First-principles data

K2MgH4 [I4/mmm], interstitial Mg by r²SCAN with HSE06 band edges (remark: further charges may be stable) → unpaired electrons (charge +2) 0.00, unpaired electrons (charge +1) 1, unpaired electrons (charge 0) 0.00